Within DFT-r2SCAN, tetragonal Zn2SiS4 [I-4, #82] (temperature: 300) is found to have a largest principal value of the r2SCAN BTE lattice thermal conductivity tensor at 300 K of 11.13 W/(m·K), a mean κ_lat at 300 K with no phonon–isotope scattering (r2SCAN phonon BTE) of 11.14 W/(m·K), a r2SCAN BTE 4ph share of heat-carrying phonon scattering at T = 300 K of 6.0 %, a phonon mean free path at 50% cumulative lattice thermal conductivity at 300 K (BTE, r2SCAN) of 195.4 nm, a lattice thermal conductivity along the a axis at 300 K from the Boltzmann transport equation with r2SCAN of 11.13 W/(m·K) and a BTE-calculated b-direction phonon thermal conductivity κph at 300 K in r2SCAN of 11.13 W/(m·K). Zn2GeSiAs4 [I-4] was studied in DD-r2SCANH with spin-orbit coupling, where its Eg^dir − Eg (DD-r2SCANH) equals 0.11 eV. Within r2SCAN+rVV10, monoclinic Ba2Bi2O5 [P21/c, #14] is found to have a crystallographic density Dx of 7.79 g/cm3, an energy above the lowest-energy combination of other phases of -37 meV per atom and an E_coh per atom of 4.80 eV atom⁻¹. triclinic Na2Mn3O7 [P-1, #2] was studied in DFT-r2SCAN, where its computed smallest direct band-gap energy Eg,dir equals 2.03 eV.